Calculated properties

| crystal | case | method | remark | result |
|---|---|---|---|---|
| amorphous InGaZnO4 of low density (5.24 g/cm³) | O atom (of a hydroxyl; neighbours Zn at 1.97 Å (which has 4 O), In at 2.22 Å (5 O), In at 2.46 Å (3 O); H at 0.975 Å; 0.97 Å from the defect) at interstitial H (charge -1; as a hydroxyl; nearest metals Zn at 2.5 Å, In at 2.5 Å, In at 2.6 Å, Zn at 2.6 Å and In at 3.6 Å) | DFT-r2SCAN | such values missed their lab check; a learned potential made the glass; metals trap two of the electrons, and in HSE06 such forms are almost never as stable as charge +1; includes a lasting rearrangement of the glass | C_Q(¹⁷O) -5.05 MHz; quadrupolar asymmetry parameter η_Q 0.80 |
| amorphous In-Zn oxide (In:Zn = 5:1) | O atom (bonded to 4 In; 3.98 Å from the defect) at an O vacancy (charge 0; the missing O was bonded to 3 In; nearest metals In at 1.9 Å, In at 2.5 Å, In at 2.5 Å, In at 3.1 Å and In at 3.3 Å) | DFT-r2SCAN | such values missed their lab check; a learned potential made the glass; it may ionize in a larger cell | C_Q(¹⁷O) -1.50 MHz; quadrupolar asymmetry parameter η_Q 0.53 |
| non-crystalline In–Ga–Zn oxide with [In]:[Ga]:[Zn] = 2:1:2 | O atom (bonded to 1 In and 3 Zn at 1.96 to 2.13 Å), quenched sample no. 2, free of defects | DFT-r2SCAN | such values missed their lab check; a learned potential made the glass | C_Q(¹⁷O) 1.48 MHz; quadrupolar asymmetry parameter η_Q 0.82 |
| indium gallium oxide (amorphous, 1 In per 2 Ga) | O atom (bonded to 4 Ga; 3.38 Å from the defect) at interstitial H (charge -1; as H on metal; nearest metals Ga at 1.5 Å, Ga at 2.2 Å, Ga at 2.8 Å, Ga at 3.1 Å and Ga at 3.7 Å) | HSE06 on r2SCAN geometries | such values missed their lab check; a learned potential made the glass; usually not the lowest form at this charge; includes a lasting rearrangement of the glass | C_Q(¹⁷O) 3.09 MHz |
| non-crystalline In–Ga–Zn oxide with [In]:[Ga]:[Zn] = 5:1:6 | O atom (bonded to 4 In and 1 Ga; to 3 In and 1 Ga without the defect; 3.53 Å from the defect) at interstitial H (charge -1; as a hydroxyl; nearest metals Zn at 2.3 Å, In at 2.6 Å, In at 2.8 Å, Zn at 2.9 Å and In at 2.9 Å) | DFT-r2SCAN | such values missed their lab check; a learned potential made the glass; it may ionize in a larger cell; metals trap two of the electrons, and in HSE06 such forms are almost never as stable as charge +1; the sign means little, as η is near 1 | C_Q(¹⁷O) 2.82 MHz; quadrupolar asymmetry parameter η_Q 0.95 |
| non-crystalline In–Ga–Zn oxide with [In]:[Ga]:[Zn] = 1:3:6 | O atom (bonded to 1 Ga and 2 Zn at 1.83 to 1.98 Å), quenched sample no. 4, free of defects | HSE06 on r2SCAN geometries | such values missed their lab check; a learned potential made the glass | C_Q(¹⁷O) 5.95 MHz |
| non-crystalline In–Ga–Zn oxide with [In]:[Ga]:[Zn] = 2:2:1 | O atom (bonded to 1 In, 2 Ga and 1 Zn; to 1 In and 2 Ga without the defect; 2.98 Å from the defect) at interstitial H (charge -1; as H on metal; nearest metals Zn at 1.8 Å, In at 1.8 Å, Ga at 2.5 Å, Ga at 3.1 Å and In at 3.2 Å) | DFT-r2SCAN | such values missed their lab check; a learned potential made the glass; usually not the lowest form at this charge; the sign means little, as η is near 1 | C_Q(¹⁷O) 2.91 MHz; quadrupolar asymmetry parameter η_Q 0.96 |
| amorphous In-Ga oxide (In:Ga = 1:5) | O atom (bonded to 3 Ga; 3.97 Å from the defect) at an O vacancy (charge +2; the missing O was bonded to 3 Ga; nearest metals Ga at 2.0 Å, Ga at 2.2 Å, Ga at 2.3 Å, Ga at 3.2 Å and Ga at 3.9 Å) | LAK on r2SCAN geometries | such values missed their lab check; a learned potential made the glass | C_Q(¹⁷O) 4.64 MHz |
| gallium zinc oxide (amorphous, 1 Ga per 2 Zn) | O atom (bonded to 1 Ga and 3 Zn at 1.87 to 2.05 Å), quenched sample no. 1, free of defects | LAK on r2SCAN geometries | such values missed their lab check; a learned potential made the glass | C_Q(¹⁷O) -2.89 MHz |
| indium gallium oxide (amorphous, 3 In per 1 Ga) | O atom (bonded to 3 In and 1 Ga at 1.96 to 2.33 Å), quenched sample no. 2, free of defects | LAK on r2SCAN geometries | such values missed their lab check; a learned potential made the glass | C_Q(¹⁷O) 2.59 MHz |
| non-crystalline In–Ga–Zn oxide with [In]:[Ga]:[Zn] = 4:2:3 | O atom (bonded to 4 In; 3.95 Å from the defect) at an O vacancy holding one H (charge +1; as H on metal; the missing O was bonded to 1 In, 1 Ga and 2 Zn; nearest metals Ga at 1.7 Å, Zn at 2.1 Å, In at 2.5 Å, Zn at 2.8 Å and Zn at 3.5 Å) | HSE06 on r2SCAN geometries | such values missed their lab check; a learned potential made the glass | C_Q(¹⁷O) 2.46 MHz |
| non-crystalline In–Ga–Zn oxide with [In]:[Ga]:[Zn] = 3:1:2 | O atom (bonded to 3 In and 1 Zn at 2.09 to 2.16 Å), quenched sample no. 7, free of defects | DFT-r2SCAN | such values missed their lab check; a learned potential made the glass | C_Q(¹⁷O) 3.03 MHz; quadrupolar asymmetry parameter η_Q 0.59 |